Computed values

At the rev-vdW-DF2 level, Mo(CO)₆ on θ = 0.5 ML O (threefold hollows, 2×1) on W(110) (coverage 0.88 per nm², intact) (remark: not checked against measurements; at best metastable, as a reacted form is lower in r2SCAN+rVV10; a bond of the surface opens) shows an adsorption energy E_ads (negative = exothermic) of -1.01 eV.
According to transition-state theory on HSE06-D3(BJ)//r²SCAN+rVV10, the reaction PH3(g) + H* → PH2* + H2(g) (exchange with a surface group; the two bonds swap partners) at a surface Si atom on H-covered Si(001)-2×1, with one P atom just under the site (2.36 nm² cell) (remark: not checked against measurements; its electronic state is in doubt) has a log10 of the rate coefficient in s⁻¹ for crossing the barrier out of the adsorbed state at 800 °C of 3.4.
At the r²SCAN+rVV10 level, a W adatom on Al(111) (remark: functionals disagree on its spin) shows a shortest adatom–Al bond length at the global-minimum site of 2.45 Å, an adatom z coordinate at its ground-state site, with the clean surface's topmost atom at z = 0 of 1.68 Å and an adatom spin moment magnitude (Hirshfeld) at the preferred adsorption site of 1.76 μB.
According to r²SCAN on r²SCAN+rVV10 geometries, a surface O atom (bonded to H and 2 Al, and to Hf of the adsorbate; donating 2 H bonds to O; level with the adsorbate-free surface's top heavy atom; O-Al 1.88 to 2.03 Å, O-adsorbate Hf 2.20 Å) beside the adsorbed product of the step O-HfCl3* + H2O → O-HfCl2(OH)* + HCl (earlier: HfCl4 binds at O-H and loses Cl as HCl) on hydroxylated α-Al2O3(0001), with 15.3 bridging OH per nm² (coverage 0.73 per nm²) (remark: the product may have lower forms) has a Bader charge on O in the ground state of -1.49 e and a net Bader charge of the core-ionized oxygen atom, core-hole charge included of -0.94 e.
According to LDA, wurtzite Al₀.₈₃Sc₀.₁₇N with 8.33% La on the cation sublattice (stress-free, one quasi-random Al36Sc8La4N48 cell) has a static relative permittivity εr normal to c at constant strain of 10.75 and a κ33 (static, fixed strain) of 14.13.
According to GGA-PBEsol, polar orthorhombic (Pca2_1) Hf₀.₅Zr₀.₅O₂, Al on 12.5% of cation sites, Ce on 6.25% of cation sites, compensating O vacancies on 3.12% of O sites (stress-free, one quasi-random Hf13Zr13Al4Ce2O62 cell, single domain, axis 1 the long one and 3 along the polarization as counted from fluorite) (remark: not checked against measurements) has a d33,f (clamped film, along c) of -6.31 pm/V.
According to HSE06, oxygen vacancy near the interface of (0001)-oriented Al₀.₂₅Ga₀.₇₅N with Al₂O₃ (3.9 Å into the amorphous Al2O3 from interface 2, the N face, (000-1), of Al0.25Ga0.75N against Al2O3, at a site bonded to 4 Al) (remark: one site in one model; one charge is only metastable; the glass itself may hold the carrier; a lower structure may be missing; this method missed its lab check) has a defect level (+2/0) above EV of a-Al₂O₃ of 4.62 eV and a depth of the (+2/0) defect level below the conduction band edge of amorphous Al₂O₃ of 0.82 eV.
According to GGA-PBEsol, (Ca, Si)-codoped w-GaN with Ca on 16.7% and Si on 16.7% of cation sites ((0001) film at +2% biaxial strain, one quasi-random Ga32Ca8Si8N48 cell) (remark: the same calculation in r2SCAN+rVV10 missed its lab check) has an optical dielectric constant normal to the c-axis of 5.97 and an extraordinary component of the high-frequency dielectric tensor, E ∥ c of 5.98.
At the scalar-relativistic PBE0 level, an isolated pair of neutral Co and Bi atoms (lowest electronic state found, head-on collision, by centre-of-mass energy) (remark: not checked against measurements; lacks spin-orbit coupling, which matters here) shows a classical turning point at 1 eV of 1.966 Å, a classical turning point at 3 eV of 1.853 Å, a classical turning point at 10 eV of 1.657 Å, a classical turning point at 30 eV of 1.426 Å, a classical turning point at 100 eV of 1.150 Å and a classical turning point at 300 eV of 0.905 Å.
According to PBE0-D3(BJ), the gas-phase reaction TaCl3(NMe2)2 → TaCl3(NMe2) + NMe2 (remark: not checked against measurements) has a BDE at 298 K of 286.0 kJ/mol and a reaction entropy change at 298 K, 1 bar of 198 J/(mol K).
At the r²SCAN-D4//ωB97X-D3(BJ) level, the gas-phase dissociative ionization e⁻ + Si(nBu)F3 → SiF3 + nBu⁺ (rearranged) + 2 e⁻ (remark: not checked against measurements) shows a thermochemical threshold at 0 K of 10.98 eV.
According to r²SCAN+rVV10//rev-vdW-DF2, Al(N(CH₃)₂)Cl₂(ad) dissociation to AlCl₂(ad) + N(CH₃)₂(ad) over Al₃Ti(110) (Al termination) (remark: the same calculation in rev-vdW-DF2 missed its lab check) has an Ea from the adsorbed reactant of 1.02 eV and a TS energy vs. gas-phase reactant of -1.59 eV.
At the scalar-relativistic MP2 level, the isolated neutral Na–Te diatomic system (lowest electronic state found, relative to the separate atoms) (remark: not checked against measurements) shows an interaction energy at a separation of 0.7 Å of 397.1 eV, an interaction energy at a separation of 0.8 Å of 251.2 eV, an interaction energy at a separation of 0.9 Å of 156.5 eV, an interaction energy at a separation of 1 Å of 98.16 eV, an interaction energy at a separation of 1.1 Å of 62.93 eV and an interaction energy at a separation of 1.2 Å of 41.41 eV.
According to HSE06, V_O defect in amorphous In-Ga-Zn oxide, In/Ga/Zn = 3/1/1 (mean over sites) (remark: a learned potential made the glass; not checked against measurements) has a lowest one-hop vacancy diffusion barrier, q = +2 of 0.57 eV.
According to transition-state theory on rev-vdW-DF2//r²SCAN+rVV10, benzaldehyde adsorbed on a-HfO₂ (6.7 OH/nm²) (1.19 nm² cell) (remark: not checked against measurements; one patch of a glass that a learned potential made) has an Ea(molecular desorption, 250 °C) in the Arrhenius rate law of 1.02 eV, a log10 of the molecular desorption rate constant in s⁻¹ at 150 °C of 5.8, a log10 of the molecular desorption rate constant in s⁻¹ at 250 °C of 8.2, a log10 of the molecular desorption rate constant in s⁻¹ at 350 °C of 9.7 and a log10 of the molecular desorption rate constant in s⁻¹ at 450 °C of 10.8.
At the B2GP-PLYP-D3(BJ)//ωB97X-D3(BJ) level, the gas-phase dissociation InMe2(NH3) → InMe(NH3) + CH3 (remark: not checked against measurements) shows a D_0 of 1.16 eV.